Simulation summary

γ-indium(II) selenide / r2SCAN+D3(BJ) / calculated minimum direct energy gap 0.704 eV; vs observed: smallest direct gap = 1.35 eV (rhombohedral)
Ni3Si (trinickel silicide) in Pm-3m, cubic, in the Ni3Ge lattice / PBE / average band velocity magnitude at E_F 1.564 10⁵ m/s / modulus of rigidity (Hill average) 84.36 GPa / Young's modulus (Voigt–Reuss–Hill average) 214.4 GPa / single-crystal elastic constant C11 241.7 GPa / single-crystal elastic constant C12 113.2 GPa / single-crystal elastic constant C44 101.2 GPa; vs observed: unstrained Ni3Si (Pm-3m): Young's modulus = 139.3 GPa
Ba4CaO5 in I4/mmm, tetragonal / PET-OMat-S+D3(BJ) (machine-learned potential) / cell volume per atom 20 Å3/atom
PbAl2ZrO6 in I-42m, tetragonal / PBE0 / calculated band-gap energy 3.8 eV